Calculated properties

When the Mo_i defect in 4H-SiC (P6_3mc, no. 186) (4H polytype, charge +3, spin 3/2, about C3v symmetry, nucleus: Si with 4 C at 1.76 to 2.06 Å and 1 Mo at 2.27 Å, 2.27 Å from the atom with the most spin, mean of 3 alike) is calculated with DFT-HSE06 (remark: the ground state is unsure), the net spin on the atom (in its Voronoi cell) is 0.054 electrons, the net s spin on the atom (in its PAW sphere) is -0.004 electrons, the net p spin on the atom (in its PAW sphere) is 0.002 electrons and the net d spin on the atom (in its PAW sphere) is 0.023 electrons.
We ran DFT-PBEsol on the band of the Si-N stretch of NH2 bonded to Si (2 modes per cell) at the reacting site after the step N-H* + SiMe3(NMe2) → N-SiMe3* + HNMe2 on (NH2 + H)/Si(100)-(2×1) with one pair on every dimer and all pairs oriented alike along the row (in-plane cell area of 1.2 nm²) (remark: not checked against measurements; the product may have lower forms; rough, from few k-points) and found that its infrared intensity (per cell, summed over both in-plane directions) is 44 km/mol.
When an ordered monolayer of the amine C6H7N (R-NH2 → RNH2*, R = phenyl) on bare Al(111) substrate is calculated with optB88-vdW on rev-vdW-DF2 geometries (remark: not checked against measurements; a thicker slab binds a little more weakly; a small difference, which magnifies errors; at one density or more, not every molecule is bonded to the surface), the reaction energy per added molecule (on going from 3.63 to 4.15 per nm², negative if favourable) is -1.7 eV and the reaction energy per added molecule (on going from 4.15 to 4.84 per nm², negative if favourable) is -0.4 eV.
When cubic ZnSe (111) (F-43m, no. 216) (19.6 Å slab with stepped termination, surface cell a = 8.02 Å, b = 8.02 Å, γ = 60°, one of its two surfaces, Se site at depth 0.81 Å from the outermost atom) is calculated with DFT-r2SCAN (remark: may depend on the slab's thickness), the Bader charge is -0.85 e and the shortest Se-Zn distance is 2.392 Å.
When the band of the bend of OH bonded to Si (mixed with the Si-O stretch of OH bonded to Si; motion of the slab's own bonds; one mode per cell) at the reacting site before the step O-H* + HfCp(NMe2)3 → O-Hf(NMe2)3* + CpH on α-cristobalite SiO2(101) slab bearing 4.9 single silanols (≡Si-OH) per square nanometer of surface (in-plane cell area of 1.6 nm²) is calculated with rev-vdW-DF2 (remark: such values missed their lab check in r2SCAN+rVV10), the harmonic wavenumber is 976 cm-1.
We ran r²SCAN+rVV10 on the reaction Si-N + HBr → Si-Br + H-N of one molecule with one Si-N bond in amorphous Si4O5N2 network (once reacted, for a typical 1.73 Å bond whose attacked Si has 3 O and 1 N neighbours and whose leaving N has 3 Si neighbours at 111° and 117° to the bond) (remark: a learned potential made the glass; the attacked bond doesn't fully break) and found that its distance from the attacked Si to the leaving N is 2.05 Å, its distance from the attacked Si to the molecule's Br is 2.42 Å, its distance from the molecule's Br to the transferred H is 2.42 Å and its distance from the leaving N to the transferred H is 1.03 Å.
When the gas-phase protolysis RuF5 + (CH3)2NNH2 → Ru(CH3N(CH3)NH)F4 + HF is calculated with transition-state theory with Eckart tunneling on PW6B95-D3(BJ)//ωB97X-D3(BJ) (remark: the same calculation in ωB97M-V missed its lab check on rates; in ωB97M-V at 300 °C it's limited by collisions, so only an upper bound; needs a change of spin, so may be far slower; overstated, as the saddle lies below the reactants), the log10 of the rate constant in cm³ molecule⁻¹ s⁻¹ (100 °C, quartet path, high-pressure limit) is -9.5, the log10 of the rate constant in cm³ molecule⁻¹ s⁻¹ (200 °C, quartet path, high-pressure limit) is -9.4, the log10 of the rate constant in cm³ molecule⁻¹ s⁻¹ (300 °C, quartet path, high-pressure limit) is -9.4 and the log10 of the rate constant in cm³ molecule⁻¹ s⁻¹ (400 °C, quartet path, high-pressure limit) is -9.4.
When NO adsorbed on hydroxylated wurtzite ZnO(0001), with 5.6 bridging OH per nm² (coverage 0.92 per nm², intact) is calculated with r²SCAN+rVV10 (remark: a self-trapped state could be lower; the gap nearly closes, so it's sensitive to the cell and method; the slab has an unscreened polarization field; a bond of the surface opens), the nonlocal dispersion term of the adsorption energy is -0.15 eV, the zero-point energy change on adsorption is 0.10 eV and the highest harmonic wavenumber of the adsorbate is 1531 cm-1.
We ran PBEsol on r²SCAN+rVV10 geometries on (Al, Ta) co-doped SrZrO3 perovskite (1 Al and 1 Ta on Zr sites per 8 f.u.) (most favorable arrangement found, cell and ions relaxed, space group P-1, referred to pseudo-cubic axes a ≤ b ≤ c) (remark: not checked against measurements) and found that its mean Born effective charge of Sr along a is 2.54 e, its mean Born effective charge of Sr along b is 2.54 e, its mean Born effective charge of Sr along c is 2.52 e, its mean Born effective charge of Zr along a is 5.83 e, its mean Born effective charge of Zr along b is 5.84 e and its mean Born effective charge of Zr along c is 5.98 e.
When the reaction Rh(CH2CHCHCH2)(Cp)* → Rh(CH2CHCHCH2)* + (Cp)* on Rh(211) precovered with 1.7 (Cp) per nm² (in-plane cell area 1.78 nm²) is calculated with optB88-vdW//rev-vdW-DF2 (remark: the same calculation in rev-vdW-DF2 missed its lab check on clean surfaces' barriers; the layer rearranges into a higher form than its reference, and a lower one may exist; the search may have missed a lower arrangement of the layer), the activation barrier from the adsorbed reactant is 0.18 eV and the energy of the transition state relative to the gas-phase reactant is -2.54 eV.
When a Si vacancy near the interface of HfO2/SiO2 on Si(001) (4.4 Å into the Si from interface 1, the upper (001) face of Si against SiO2, at a site bonded to 4 Si) is calculated with HISS (remark: one site in one model; a nearby site is lower; a lower state of another sort isn't counted; the defect moves or rebonds away from this site; a broken-symmetry spin state; the same calculation in HSE06 missed its lab check), the effective correlation energy U (charge -1) is 0.44 eV.
When interstitial H near the HfO2/Si(001) interface (0.5 Å into the Si from interface 2, the lower (001) face of Si against HfO2, bonded to 1 O at charge +1, bonded to 2 Hf at charge -1) is calculated with DFT-HSE06 (remark: one site in one model; one charge is only metastable; its depth differs with its charge; this method missed its lab check), the transition level above valence band of amorphous HfO2 (0/-1) is 2.32 eV and the transition level below conduction band of amorphous HfO2 (0/-1) is 3.23 eV.
We ran LAK on r²SCAN geometries on an O atom (bonded to 3 In and 1 Ga; 2.48 Å from the defect) at interstitial H (charge -1; as H on metal; nearest metals Ga at 1.7 Å, In at 2.2 Å, Ga at 2.8 Å, Zn at 2.9 Å and In at 3.0 Å) in amorphous phase of In-Ga-Zn-O with 2:3:1 cation stoichiometry (remark: such values missed their lab check; a learned potential made the glass; usually not the lowest form at this charge; includes a lasting rearrangement of the glass; the sign means little, as η is near 1) and found that its quadrupole coupling C_Q of ¹⁷O is -2.04 MHz.
When the reaction Ti(N(CH3)2)2Cl* → Ti(N(CH3)2)2* + Cl* on Si/Ti-terminated Ti5Si3(0001) is calculated with harmonic transition-state theory on r²SCAN+rVV10//rev-vdW-DF2 (remark: the same calculation in rev-vdW-DF2 missed its lab check on barriers; run without spin, with rev-vdW-DF2's change with spin added; the program warned about an electronic state), the log10 of the forward rate constant in s⁻¹ (200 °C) is 7.5, the log10 of the forward rate constant in s⁻¹ (300 °C) is 8.5, the log10 of the forward rate constant in s⁻¹ (400 °C) is 9.1 and the log10 of the backward rate constant in s⁻¹ (300 °C, per site at unit coverages) is 4.5.
We ran r²SCAN on HSE06 geometries on S on O's site next to interstitial H in monoclinic HfO2 (P21/c) (charge 0, spin 1/2, on the O site with 3 Hf at a mean 2.08 Å, about C1 symmetry, nucleus: Hf with 1 H at 1.98 Å, 6 O at 2.05 to 2.39 Å and 1 S at 2.39 Å, 1.98 Å from the atom with the most spin) (remark: this charge is never the stable one; the isotropic part lacks core polarization) and found that its isotropic ¹⁷⁷Hf hyperfine coupling a is -17.6 MHz and its axial ¹⁷⁷Hf hyperfine coupling b (A∥ = a + 2b) is 7.35 MHz.
We ran G0W0@ωB97X-D3(BJ)//ωB97X-D3(BJ) on gaseous Ru(NH3) (name: ammineruthenium) (remark: not checked against measurements; a ground state's spin is unsure) and found that its binding energy of occupied level 1 (counted from the highest, with levels of like energy grouped) is 5.2 eV, its binding energy of occupied level 2 (counted from the highest, with levels of like energy grouped) is 7.1 eV, its binding energy of occupied level 3 (counted from the highest, with levels of like energy grouped) is 8.7 eV, its binding energy of occupied level 4 (counted from the highest, with levels of like energy grouped) is 9.5 eV, its binding energy of occupied level 5 (counted from the highest, with levels of like energy grouped) is 12.7 eV and its binding energy of occupied level 6 (counted from the highest, with levels of like energy grouped) is 13.2 eV.
We ran DFT-r2SCAN on interstitial C in WN (Pm-3m) (most stable site, C next to 6 W) and found that its shortest C-W distance is 2.16 Å and its distance of C from the nearest ideal W site is 2.05 Å.
We ran BEEF-vdW on rev-vdW-DF2 geometries on an ordered monolayer of the amine C8H19N (R-NH2 → RNH2*, R = octyl) on bare rutile GeO2(110) (remark: not checked against measurements; sensitive to the slab's thickness; a small difference, which magnifies errors) and found that its reaction energy per added molecule (on going from 2.80 to 3.74 per nm², negative if favourable) is -0.7 eV.
We ran PBEsol on HSE06 geometries on the Ga_Al–Zn_Al center in wurtzite AlN (P6_3mc, no. 186) (charge 0, spin 1/2, about Cs symmetry, nucleus: N with 4 Al at 1.89 to 1.90 Å, 2.92 Å from the atom with the most spin, mean of 2 alike) and found that its isotropic ¹⁴N hyperfine coupling a is 1.56 MHz, its axial ¹⁴N hyperfine coupling b (A∥ = a + 2b) is 2.45 MHz, its quadrupole coupling eQVzz/h of ¹⁴N is 0.26 MHz and its net spin on the atom (in its Voronoi cell) is 0.046 electrons.
When Pd on Ta's site in Ta (Im-3m) is calculated with RPBE on r²SCAN geometries (remark: not checked against measurements), the solution energy (against bulk Pd) is -0.73 eV.
We ran r²SCAN on HSE06 geometries on Al on Hf's site next to F on O's site in HfZrO4 (Pc) (polar orthorhombic phase, Hf and Zr in alternate (001) planes, charge +1, spin 1/2, on the O site with 2 Hf and 1 Zr at a mean 2.11 Å, about C1 symmetry, nucleus: Hf with 7 O at 2.01 to 2.46 Å, 2.46 Å from the atom with the most spin) (remark: a lower, rearranged state exists) and found that its net spin on the atom (in its Voronoi cell) is -0.008 electrons.
We ran ωB97M-V//ωB97X-D3(BJ) on the reactant-side complex (gas-phase protolysis, CuCl + HBr → CuBr + HCl) (S = 0) (remark: not checked against measurements) and found that its enthalpy at 298 K relative to the separated reactants is -81.1 kJ/mol.
When a Cl atom (in Cl3Hf; bonded to Hf; Cl-Hf 2.33 Å; one of 2 alike) of the adsorbed product of the step HfCl4 → HfCl3* + Cl* on bare InAs(110) (coverage 0.64 per nm²) is calculated with PBEsol ΔSCF on r²SCAN+rVV10 geometries (remark: not checked against measurements; the product may have lower forms), the core-level Cl 2p3/2 binding-energy shift (relative to Cl bonded to Hf in gaseous HfCl4) is -1.57 eV.
We ran r²SCAN+rVV10 with HSE06 band edges on the Nb_As defect in α-As2Se3 (Wyckoff position 4e, coordinated by 3 Se at 2.43 Å on average) (remark: less sure for a partly filled d or f shell; a charge may not be stable) and found that its transition level above valence band (0/-1) is 1.26 eV, its transition level below conduction band (0/-1) is 0.73 eV, its transition level above valence band (-1/-2) is 1.48 eV and its transition level below conduction band (-1/-2) is 0.51 eV.
When the reaction Ir(CH2CHCHCH2)(Cp)* → Ir(CH2CHCHCH2)* + (Cp)* on Ir(211) precovered with 7.7 CO per nm² (in-plane cell area 1.82 nm²) is calculated with rev-vdW-DF2 (remark: this method missed its lab check on clean surfaces' barriers; the barrier may be too high, as the path starts above the reactants' lowest state; the clean surface was searched harder than the layer; DFT didn't follow the whole path; the clean surface's value is doubtful; it binds differently on the clean surface), the energy of the transition state less that on the clean surface, both relative to the gas is 3.62 eV.
We ran DFT-r2SCAN on Cd on In's site next to P on In's site in zinc-blende InP (F-43m) (charge +1) and found that its Bader charge of P (one atom 4.1 Å from the defect's centre) is -0.56 e, its Bader charge of P (one atom 4.4 Å from the defect's centre) is -0.81 e, its Bader charge of In (one atom 4.6 Å from the defect's centre) is 0.82 e and its Bader charge of In (mean over 4 atoms 5.5 Å from the defect's centre) is 0.82 e.
When cleavage on the (210) plane of NiAl (Pm-3m) (cut between atomic planes 0.64 Å apart, with Ni outermost on one side and Al on the other) is calculated with DFT-r2SCAN (remark: r2SCAN probably overstates the clean faces' magnetism), the traction (at a rigid opening of 1.4 Å) is 18.1 GPa, the traction (at a rigid opening of 1.9 Å) is 10.6 GPa, the traction (at a rigid opening of 2.6 Å) is 4.97 GPa and the traction (at a rigid opening of 3.6 Å) is 1.66 GPa.
When the reaction Si-C + CH3OH → Si-OCH3 + H-C of one molecule with one Si-C bond in a-SiBCN (8 at.% H, Si28B24N54C8H10 supercell) (lowest among the bonds of this kind examined) is calculated with r²SCAN on r²SCAN+rVV10 geometries (remark: barely checked against measurements; the glass is a bond-switching model; this glass's gap and easiest reactions may be those of defects; probably about 0.2 eV too low, to judge by coupled cluster on molecules; the molecule may have easier ways to react; the attacked bond doesn't fully break), the transition-state energy (relative to the free gas and the empty glass) is 0.36 eV.
When the reaction Ru(dmbd)(CO)3* → Ru(CO)3* + dmbd* on Al-terminated RuAl(100) precovered with 1.2 dmbd per nm² (1.61 nm² cell, dmbd: 2,3-dimethylbutadiene) is calculated with optB88-vdW//rev-vdW-DF2 (remark: the same calculation in rev-vdW-DF2 missed its lab check on clean surfaces' barriers; any barrier to entering the layer is left out), the energy of the transition state relative to the gas-phase reactant is -0.92 eV.
When hydrogen interstitial (H_i) in amorphous In-Sn oxide with In:Sn = 1:1 (q = +1, hydroxyl with O–Sn = 2.06 Å and O–In = 2.22 Å, next O at 1.64 Å from H) is calculated with DFT-r2SCAN (remark: a learned potential made the glass; this method's wavenumbers just missed their lab check), the harmonic O-H stretch wavenumber is 3179 cm-1, the O-H bond length is 0.990 Å and the Bader charge of H is 0.64 e.
We ran LAK + Landauer transport on P at the Σ11 (332) symmetric tilt boundary about [1-10] in fcc Cu (substitutional at Cu site, 0.83 solute atoms/nm²) (remark: the same calculation in r2SCAN missed its lab check on pure metals' clean boundaries; may not be converged) and found that its specific resistance added to the clean boundary's is 0.068 fΩ m², its specific resistance is 0.255 fΩ m², its mean electron reflection probability is 22.2 % and its Landauer conductance per area is 0.8716 ×10¹⁵ S/m².
When a-ZrO2/a-SiO2 interface with a nearby oxygen vacancy (1.4 Å from interface 2 in a-SiO2, coordinated by 2 Si and 1 Zr) is calculated with DFT-HSE06 (remark: one site in one model), the net spin moment (charge state +2) is 0.00 μB and the shortest distance across the vacancy, Si-Zr (charge state +2) is 3.48 Å.